First-principles data

RPBE on rescaled rev-vdW-DF2 geometries predicts that stepped Ir(211) with one Ir atom at a depth of 2.2 Å replaced by H (vacancy formation included, H at the side of the vacancy) (remark: the same calculation in rev-vdW-DF2 missed its lab check on pure metals; metastable, as the impurity lies lower away from the site) has an E_f(H_Ir) with μ_H = ½ E(H2, g) and μ_Ir from bulk Ir of 1.19 eV and an energy of segregation from the corresponding site 4.6 Å deep to this site (negative if favorable) of -0.72 eV. DFT-r2SCAN gives In at an W site in a-Ni55W45 (mean across local environments, one per site) (remark: not checked against measurements; a learned potential made the glass; only 1 site gave a value) a substitution energy relative to bulk In and bulk W of 0.82 eV. RPBE on rescaled rev-vdW-DF2 geometries predicts that one substitutional antimony atom on the titanium sublattice 0.6 Å beneath the Si/Ti-terminated (131) facet of TiSi2 in the C54 structure (shortest axis a, longest axis c, antimony relaxes out of the lattice site) (remark: the same calculation in rev-vdW-DF2 missed its lab check on pure metals) has an E_form(Sb_Ti) with respect to SbH3(g) − 3/2 H2(g) and solid Ti of 1.03 eV and an energy of segregation from the corresponding site 4.6 Å deep to this site (negative if favorable) of -2.44 eV. RPBE on rescaled rev-vdW-DF2 geometries gives substitutional Ir at the Ru site 2.1 Å below the Al/Ru-terminated RuAl(110) surface (remark: the same calculation in rev-vdW-DF2 missed its lab check on pure metals) an E_sub (Ir replacing Ru, solid Ir and Ru as references) of -0.76 eV and an energy of segregation from the corresponding site 4.2 Å deep to this site (negative if favorable) of 0.07 eV. RPBE on rescaled rev-vdW-DF2 geometries predicts that one Ta atom replacing one Si atom 0.4 Å under the Si-terminated (021) face of ZrSi2 (axis convention c < a < b, Ta does not stay on the substitutional site) (remark: the same calculation in rev-vdW-DF2 missed its lab check on pure metals; metastable, as a structure with a displaced host atom lies lower) has an E_sub (Ta replacing Si, solid Ta and Si as references) of 2.70 eV and an energy of segregation from the corresponding site 5.3 Å deep to this site (negative if favorable) of 0.04 eV. r2SCAN+rVV10 on rescaled rev-vdW-DF2 geometries predicts that Ga_Ru in Ru(10-11) (site depth 4.4 Å) (remark: the same calculation in rev-vdW-DF2 missed its lab check on pure metals) has an E_form(Ga_Ru) with respect to GaH3(g) − 3/2 H2(g) and solid Ru of -1.68 eV. DFT-r2SCAN predicts that Sb at an Ta site in a-Ta4N (mean across local environments, one per site) (remark: not checked against measurements; a learned potential made the glass) has a substitution energy relative to bulk Sb and bulk Ta of 1.40 eV. r2SCAN+rVV10 on rescaled rev-vdW-DF2 geometries predicts that Rh substituting for one Si atom in the outermost atomic layer of Si-terminated TaSi2(10-12) (Rh moves off-site on relaxation) (remark: the same calculation in rev-vdW-DF2 missed its lab check on pure metals) has an E_sub (Rh replacing Si, solid Rh and Si as references) of 1.21 eV and an energy of segregation from the corresponding site 4.2 Å deep to this site (negative if favorable) of -0.05 eV. rev-vdW-DF2 predicts that substitutional Sc at the Ti site 0.4 Å below the Si/Ti-terminated TiSi(210) surface (axes b < c < a) (remark: this method missed its lab check on pure metals) has an E_sub (Sc replacing Ti, solid Sc and Ti as references) of -0.29 eV and an energy of segregation from the corresponding site 5.1 Å deep to this site (negative if favorable) of -0.47 eV. BEEF-vdW on rescaled rev-vdW-DF2 geometries predicts that Pd_Al in RhAl(110) (Al/Rh-terminated, site depth 4.3 Å) (remark: the same calculation in rev-vdW-DF2 missed its lab check on pure metals) has an E_sub (Pd replacing Al, solid Pd and Al as references) of 2.42 eV. r2SCAN+rVV10 on rescaled rev-vdW-DF2 geometries predicts that a single Zr_Si substitution in the top atomic plane of the Si-terminated (011) surface of MnP-type RhSi (lattice constants ordered b < a < c) (remark: the same calculation in rev-vdW-DF2 missed its lab check on pure metals) has an E_sub (Zr replacing Si, solid Zr and Si as references) of 0.25 eV. RPBE on rescaled rev-vdW-DF2 geometries predicts that Pt on one N site 0.8 Å below the N-terminated ε-TaN(10-11) surface (Pt moves off-site on relaxation) (remark: the same calculation in rev-vdW-DF2 missed its lab check on pure metals) has a defect formation energy of substitutional Pt at N site, referenced to elemental solid Pt and gaseous NH3 minus 3/2 H2 of 0.44 eV and an energy of segregation from the corresponding site 4.8 Å deep to this site (negative if favorable) of -5.59 eV. BEEF-vdW on rescaled rev-vdW-DF2 geometries predicts that Sn in place of one Al atom 5.7 Å below the Al-terminated NiAl(100) surface (remark: the same calculation in rev-vdW-DF2 missed its lab check on pure metals; the clean slab may be magnetic) has a Sn-for-Al substitution energy vs. α-Sn(s) and Al(s) of 1.77 eV. RPBE on rescaled rev-vdW-DF2 geometries gives Sc in place of one Si atom 4.4 Å below the Si-terminated tetragonal MoSi2(112) surface (remark: the same calculation in rev-vdW-DF2 missed its lab check on pure metals) an E_sub (Sc replacing Si, solid Sc and Si as references) of 0.98 eV. rev-vdW-DF2 gives Si-terminated CoSi2(111) with one Co atom 0.7 Å below the surface replaced by Pd (remark: this method missed its lab check on pure metals; the thin clean slab is slightly more stable with its upper planes slid) a substitution energy ΔE_sub (Pd source: solid Pd, Co sink: bulk ferromagnetic Co) of 0.09 eV and an energy of segregation from the corresponding site 3.8 Å deep to this site (negative if favorable) of -0.60 eV. PBEsol on r2SCAN geometries predicts that Y at an Ta site in a-Ta39Al14N47 (mean across local environments, one per site) (remark: not checked against measurements; a learned potential made the glass) has a substitution energy relative to bulk Y and bulk Ta of -0.41 eV. RPBE on rescaled rev-vdW-DF2 geometries predicts that Pt in place of one Ni atom 3.4 Å below the ferromagnetic Ni(100) surface (remark: the same calculation in rev-vdW-DF2 missed its lab check on pure metals) has a substitution energy ΔE_sub (Pt source: solid Pt, Ni sink: bulk ferromagnetic Ni) of -0.22 eV and an energy of segregation from the corresponding site 5.2 Å deep to this site (negative if favorable) of -0.01 eV. RPBE on r2SCAN geometries gives La at an Pd site in a-Pd80Si20 (mean across local environments, one per site) (remark: not checked against measurements; a learned potential made the glass) a substitution energy relative to bulk La and bulk Pd of -1.06 eV. r2SCAN+rVV10 on rescaled rev-vdW-DF2 geometries gives Hf in place of one Ni atom 5.0 Å below the Ni/Si-terminated NiSi(010) surface (axes b < a < c) (remark: the same calculation in rev-vdW-DF2 missed its lab check on pure metals) a substitution energy ΔE_sub (Hf source: solid Hf, Ni sink: bulk ferromagnetic Ni) of 2.38 eV.